Crystal & Space group & System & Functional & Remark & Formation energy per atom [eV atom⁻¹] & experiment \\
\hline
orthorhombic Ba$_2$In$_2$O$_5$ & Ima2, No. 46 & - & SevenNet-0 (machine-learned potential) & - & -2.1 & - \\
monoclinic ordered Sc$_{0.5}$Al$_{0.5}$N & C2/m, No. 12 & - & PBEsol & - & -1.6 & - \\
orthorhombic Se$_4$SnTi & Imma, No. 74 & - & PET-OMAD-S (machine-learned potential) & - & -0.7 & - \\
monoclinic Bi$_2$InSbTe$_6$ & Pm, No. 6 & - & r²SCAN+D3(BJ) & - & -0.3 & - \\
antifluorite PRh$_2$ & - & - & PBEsol & - & -0.8 & - \\
1T-Se$_2$Sn & P$\bar{3}$m1, No. 164 & two-dimensional structure, 1 layer & SevenNet-0+D3(BJ) (machine-learned potential) & - & -0.3 & - \\
rhombohedral ReSTe & R3m, No. 160 & - & PBE+D3(BJ) & - & -0.1 & - \\
SSe$_2$SnTeTi & - & two-dimensional structure & MACE-MPA-0 (machine-learned potential) & - & -0.6 & - \\
trigonal MgS$_2$Se$_2$Zn$_3$ & P3m1, No. 156 & - & PET-OMat-S (machine-learned potential) & - & -0.9 & - \\
triclinic Hg$_2$S$_2$SeZn & P1, No. 1 & - & PET-OMAD-S (machine-learned potential) & - & -0.4 & - \\
monoclinic Cd$_2$S$_3$SeTe$_2$Zn$_4$ & Cm, No. 8 & - & r2SCAN & - & -0.7 & - \\
hexagonal C$_{12}$Li & P6/mmm, No. 191 & two-dimensional structure, 1 layer & PBE+D3(BJ) & - & 0.0 & - \\
ScAu3 & P63/mmc & - & PBE & - & -0.6 & - \\
4H-SiC & P63mc & - & PBE+D4 & doubtful: it includes the strain energy of another functional's geometry & -0.3 & formation enthalpy = -66.6 kJ/mol (4H) \\
tetragonal BiSbSr$_4$ & I4mm, No. 107 & - & SevenNet-0 (machine-learned potential) & - & -0.8 & - \\
In4Al2P3As3 & Cm & - & PBEsol & - & -0.3 & - \\
CdMg3Zn2Se6 & P3m1 & - & SevenNet-0 (machine-learned potential) & - & -1.0 & - \\
monoclinic Al$_2$GaInO$_6$ & Cm, No. 8 & - & PBE & - & -2.3 & - \\
WSnSe4 & Imma & - & PET-OMAD-S (machine-learned potential) & - & -0.3 & - \\
Hf4Se5Te3 & Cm & - & optB88-vdW & doubtful: it includes the strain energy of another functional's geometry & -1.2 & - \\
monoclinic HfPb$_4$S$_{12}$Zr$_3$ & Pm, No. 6 & - & PBE & doubtful: it includes the strain energy of another functional's geometry & -1.1 & - \\
rhombohedral Ni$_3$S$_2$Sn$_2$ & R$\bar{3}$m, No. 166 & - & AM05 & - & -0.4 & - \\
MgZnO2 & P4/mmm & - & LDA & doubtful: it includes the strain energy of another functional's geometry & -2.3 & - \\
rhombohedral SeTeW & R3m, No. 160 & two-dimensional structure, 1 layer & PBE+D3(BJ) & - & -0.2 & - \\